* Rh2AlSi2 in #12: HSE06 mean density of states in a window of roughly ±0.4 eV centred on E_F 0.196 states/eV per atom
* In2GaP2Sb in I-4m2: PBEsol calculated band gap 0.0 eV
* Ba2SnO4 in #55: PBEsol (remark: without LO-TO splitting) ω_max(Γ) 564 cm-1
* NiAs-type ScTe, +3% uniaxial strain along [11-20]: LDA (remark: without LO-TO splitting) ω_max(Γ) 234 cm-1
* Cd2SnPbGe2P2As2 in #1, +1.6% biaxial strain in the (100) plane, other dimensions held: r²SCAN-L mean density of states in a window of roughly ±0.2 eV centred on E_F 0.080 states/eV per atom
* PtLi2In in P4/mmm, on the lattice of PtAu2In: HISS calculated band gap 0.0 eV
* ordered Cd0.75Hg0.25SbAs0.25P0.75 in #8: HSE06 mean density of states in a window of roughly ±0.4 eV centred on E_F 0.337 states/eV per atom, ΔE_mix vs. R3m Cd3HgSb4As4 and R3m Cd3HgSb4P4 2.752 meV atom⁻¹
* LaYCu2O2Te2 in #99: HSE06 lowest optical phonon frequency at Γ (imaginary shown as negative) 51.66 cm-1
* Ca4GeSe5 in #79: PET-OMAD-S (machine-learned potential) Voigt–Reuss–Hill shear modulus 30.87 GPa, Young's modulus (Voigt–Reuss–Hill average) 76.14 GPa, second-order elastic constant C11 107.0 GPa, second-order elastic constant C12 24.56 GPa, second-order elastic constant C13 14.20 GPa, second-order elastic constant C33 108.6 GPa
* Ge2Si in #44, -4.5% uniaxial strain along [001], other dimensions held: GFN1-xTB (tight binding) E_strained − E_unstrained 17.22 meV atom⁻¹, uniaxial tensile stress (negative in compression) -5.314 GPa
* hexagonal GaN, +1.2% uniaxial strain along [11-20]: evGW0@r²SCAN (remark: doubtful: the result may have an error that comes from the set-up or the analysis) calculated minimum direct band gap 3.305 eV [experiment: unstrained GaN (P63mc): band gap 3.39 eV (300 K)]
* TaNbSi3C5 in #156, at 1.5 GPa: HSE06 calculated band gap 0.0 eV
* Ga2Se2S in #8: r²SCAN+D3(BJ) lowest optical phonon frequency at Γ (imaginary shown as negative) 33.13 cm-1
* η-AuSn4 in #68, +0.8% biaxial strain in the (001) plane: PBEsol (remark: without LO-TO splitting) ω_max(Γ) 137 cm-1
* MgV4GaC2 in P-6m2: r2SCAN phonon-limited basal-plane resistivity at 300 K 30.55 μΩ-cm, phonon-limited electrical resistivity ρ_c at 300 K 176.7 μΩ-cm, total EPC strength λ 0.286, average distance an electron travels between collisions at 300 K 5.254 nm
* SrB2PtO6 in #148, +1% biaxial strain in the (11-20) plane: PBEsol ε_s 9
* Ti2AlN in R3m: HSE06 mean density of states in a window of roughly ±0.2 eV centred on E_F 0.331 states/eV per atom, average v_F 4.852 10⁵ m/s
* YTiAl in P4/nmm: r2SCAN volume per atom 23 Å³/atom
* CsIn2 in Imma: WC (remark: doubtful: it includes the strain energy of another functional's geometry) E_form -0.1 eV atom⁻¹
* Zn3Se2Te in #25: M05 calculated minimum direct band gap 2.909 eV
* HfPd2In in #225: HISS lowest optical phonon frequency at Γ (imaginary shown as negative) 85.32 cm-1
* Ba3Lu2Se6 in #139: vdW-DF2 E_form -2.1 eV atom⁻¹
* wurtzite InAs in #186: r2SCAN Voigt–Reuss–Hill shear modulus 28.37 GPa, Young's modulus (Voigt–Reuss–Hill average) 73.12 GPa, second-order elastic constant C11 99.01 GPa, second-order elastic constant C12 42.60 GPa, second-order elastic constant C13 30.23 GPa, second-order elastic constant C33 114.8 GPa [experiment: InAs (F-43m): shear modulus 30.5 GPa (isotropic average), Young's modulus 74 GPa]
* RbMoSeO6 in #149: PBEsol E_form -1.5 eV atom⁻¹
* Ba2LaAgF8 in I4/mmm: PET-MAD-S 1.6 (machine-learned potential) Voigt–Reuss–Hill shear modulus 21.10 GPa, Young's modulus (Voigt–Reuss–Hill average) 57.03 GPa, second-order elastic constant C11 89.41 GPa, second-order elastic constant C12 46.73 GPa, second-order elastic constant C13 49.86 GPa, second-order elastic constant C33 105.8 GPa
* CaIrZn in Imma: PET-OMAD-S (machine-learned potential) volume per atom 17 Å³/atom
* Lu2AsBi in R-3m: MS-PBEl E_form -1.1 eV atom⁻¹
* Sc2AuIn in #123, at 1 GPa: HSE03 calculated band gap 0.0 eV
* TiVMoCo in #216: PBEsol bulk modulus K 216 GPa
* Cu2MnSiSe4 in #121, +1.6% biaxial strain in the (001) plane, other dimensions held: M06-SX net spin moment 0.6 μ_B/atom
* Ga2Te5 in #12: HSE06+D3(BJ) hole effective mass (harmonic mean over directions) 0.228 m0, Voigt–Reuss–Hill shear modulus 20.06 GPa, Young's modulus (Voigt–Reuss–Hill average) 48.80 GPa, ν (Hill average) 0.216
* ordered Mg0.5Hg0.5S in #12: HSE06@PBE calculated minimum direct band gap 3.134 eV